Within rev-vdW-DF2, the reaction CH3C(C)CH2* → CH2C(C)CH2* + H* on Al-terminated D023-ZrAl3(110) (remark: this method missed its lab check) is found to have an activation barrier from the adsorbed reactant of 1.10 eV.
the reaction CHCHCHCHCCHCH* → CHCHCHCHC* + C2H2* on Al/Cu-terminated η2-CuAl(001) (axes b < c < a) was studied in optB88-vdW//rev-vdW-DF2 (remark: the same calculation in rev-vdW-DF2 missed its lab check; the surface itself rearranges; only an estimate, as no saddle converged), where its activation barrier from the adsorbed reactant equals 1.92 eV.